Computed values

Formula & Space group & Case & Theory & Remark & Computed largest energy gap near the Fermi level [eV] \\
\hline
Ca₂AsCl & P3m1, No. 156 & point defect v(Cl)⁰, biaxially strained by +1.5% in the (0001) plane (ordered-cell indices), supercell of 36 atoms & PBEsol & doubtful & 0.773 \\